Task: estimate the DFT (r2SCAN) result for Ta3FeNi [Cmmm] ((1+1) SL) (remark: doubtful).
Answer: energy of formation -0.02 eV/atom

Task: estimate the r2SCAN+D3(BJ) result for Zr2Ti2Ag [Cmme] ((2+2) SL).
Answer: energy of formation 0.01 eV/atom